Simulation summary

1. copper chromium selenide (Cu₂CrSe₄) in I4̄2m: r²SCAN with spin–orbit coupling valence spin splitting 0.00 meV, conduction spin splitting 0.00 meV
2. intermetallic LaAu₄Al in Cmmm: DFT (r2SCAN) shear modulus 36.1 GPa, Young's modulus 98.1 GPa, Poisson ratio 0.36, density 12.9 g/cm³, hydrostatic bulk modulus 116 GPa, universal anisotropy index 0.18
3. calcium plutonium bromide (Ca₂PuBr₆) in R3̄: r²SCAN+rVV10 site moments (Pu) 5.54 μB
4. intermetallic La₄CoNi in P2₁/m: DFT (r2SCAN) elastic constant (C44) 3.7 GPa, elastic constant (C55) 16.8 GPa, elastic constant (C66) 16.6 GPa, elastic constant (C15) -2.4 GPa, elastic constant (C25) 1.9 GPa, elastic constant (C35) -3.5 GPa
5. Mg₃Ti₄P₆O₂₄ in P1̄: r²SCAN+U magnetic moment 0.11 μB/atom
6. intermetallic V₇Pt in I4/mmm: DFT (r2SCAN) volume 13.3 Å³/atom
7. intermetallic Pd₇Cu₄In in P1̄: DFT (r2SCAN) states at the Fermi level per eV per atom of its element (Pd 4d) 0.37, states at the Fermi level per eV per atom of its element (Cu 3d) 0.12, states at the Fermi level per eV per atom of its element (In 5s) 0.083, states at the Fermi level per eV per atom of its element (In 5p) 0.34
8. intermetallic Y₂Au₂In in P4/mbm: DFT (r2SCAN) nearest neighbours (Au–Au) 2.87 Å, nearest neighbours (Y–Au) 2.93 Å, nearest neighbours (Au–In) 3.11 Å